DFT results

formula; symmetry; method; result
HfFeCo; Imma, orthorhombic; DFT (r2SCAN); "current spin polarization P (majority minus minority) 24 %; lowest plasma frequency ω_p along any direction 3.51 eV; plasma frequency maximized over polarization directions 3.79 eV; ρλ product 13.7 10⁻¹⁶ Ω m²; minimum ρλ over the transport axes 13.0 10⁻¹⁶ Ω m²; resistivity × electron MFP, worst axis 14.6 10⁻¹⁶ Ω m²"
Rb13Ag2P5; P-3m1; r²SCAN+rVV10; net magnetic moment μ 0.0 μB/atom